When an isolated [100] nanowire with a diameter of 1.17 nm, made of Al2Au [No. 225] (modeled as a periodic Al24Au12 cell of 36 atoms) is calculated with PBEsol on rescaled r2SCAN geometries (remark: partly reconstructed from the ideal cut), the g(E_F), electronic density of states per atom at the Fermi level is 0.702 states/(eV atom).
We ran r2SCAN on PBEsol geometries on chlorine atoms randomly occupying silicon lattice sites in Ni2Si [No. 62] (Si-site fraction 19%, overall site fraction 6.2/100) (remark: many defects may have changed form on relaxing) and found that its g(E_F), electronic density of states per atom at the Fermi level is 0.47 states/(eV atom).
When an isolated [110] nanowire with a diameter of 0.84 nm, made of Ta2Si [No. 140] (modeled as a periodic Ta20Si10 cell of 30 atoms) is calculated with RPBE on rescaled r2SCAN geometries (remark: partly reconstructed from the ideal cut), the g(E_F), electronic density of states per atom at the Fermi level is 0.565 states/(eV atom).
We ran r2SCAN meta-GGA on a freestanding 0.46 nm (100) film of AlNb3 [No. 223] (3-layer slab, Al/Nb-terminated on both sides) (remark: magnetic here, unlike the bulk, perhaps spuriously; functionals differ widely on its moments) and found that its g(E_F), electronic density of states per atom at the Fermi level is 0.732 states/(eV atom).
When chlorine atoms randomly occupying silicon lattice sites in RhSi [No. 62] (Si-site fraction 12%, overall site fraction 6.0/100) is calculated with r2SCAN on PBEsol geometries (remark: a cell changed shape, which a film might not allow), the g(E_F), electronic density of states per atom at the Fermi level is 0.29 states/(eV atom).
When zirconium atoms randomly occupying aluminum lattice sites in AlNi [No. 221] (Al-site fraction 24%, overall site fraction 11.8/100) is calculated with r2SCAN on PBEsol geometries, the g(E_F), electronic density of states per atom at the Fermi level is 0.49 states/(eV atom).
When vanadium atoms randomly occupying iridium lattice sites in Ir [No. 225] (concentration of 12.0 per 100 host sites) is calculated with r2SCAN on PBEsol geometries, the g(E_F), electronic density of states per atom at the Fermi level is 0.80 states/(eV atom).
We ran r2SCAN meta-GGA on a freestanding 0.83 nm (110) film of OsSi [No. 221] (thickness of 4 atomic planes) and found that its g(E_F), electronic density of states per atom at the Fermi level is 0.391 states/(eV atom).
We ran PBEsol on rescaled r2SCAN geometries on a freestanding 1.21 nm (110) film of Rh [No. 225] (thickness: 9 atomic layers, adsorbate: F (ordered, top side only), coverage: 9.8 atoms/nm²) (remark: functionals differ widely on its moments) and found that its Fermi-level DOS normalized per conductor atom is 1.57 states/(eV atom).
We ran PBEsol on rescaled r2SCAN geometries on a free-standing 0.88 nm thick (100) film of TaN [Fm-3m] (4 atomic layers) and found that its g(E_F), electronic density of states per atom at the Fermi level is 0.403 states/(eV atom).
We ran RPBE on rescaled r2SCAN geometries on a freestanding 0.23 nm (0001) film of Ti [No. 194] (number of atomic layers N = 1) and found that its g(E_F), electronic density of states per atom at the Fermi level is 1.60 states/(eV atom).
We ran RPBE on rescaled r2SCAN geometries on a free-standing 2.03 nm diameter [100] nanowire of TiSi2 [Fddd] (with a the shortest axis and c the longest, 111 atoms per repeat, as Ti37Si74) and found that its g(E_F), electronic density of states per atom at the Fermi level is 0.525 states/(eV atom).
We ran r2SCAN meta-GGA on a free-standing 0.83 nm thick (110) film of HfSi2 [Cmcm] (14 atomic layers, both faces Si-terminated and cut 0.38 Å above the next Si layer) and found that its g(E_F), electronic density of states per atom at the Fermi level is 0.313 states/(eV atom).
We ran r2SCAN on PBEsol geometries on antisite disorder in Zr4Al3 [P6/mmm] (long-range order parameter 0.01, where 1 is ordered and 0 random) (remark: the lattice partly rebuilt itself on relaxing; a cell changed shape, which a film might not allow) and found that its g(E_F), electronic density of states per atom at the Fermi level is 0.75 states/(eV atom) and its per-atom energy increase over the pristine crystal is 0.264 eV atom⁻¹.
When an isolated [110] nanowire with a diameter of 1.33 nm, made of TiAl3 [No. 139] (Al3Ti-type (D022), 48 atoms per axial period, composition Al36Ti12) is calculated with PBEsol on rescaled r2SCAN geometries, the g(E_F), electronic density of states per atom at the Fermi level is 0.722 states/(eV atom).
We ran DFT (PBEsol) on rhenium atoms randomly occupying copper lattice sites in Cu [No. 225] (concentration of 2.9 per 100 host sites) and found that its g(E_F), electronic density of states per atom at the Fermi level is 0.35 states/(eV atom).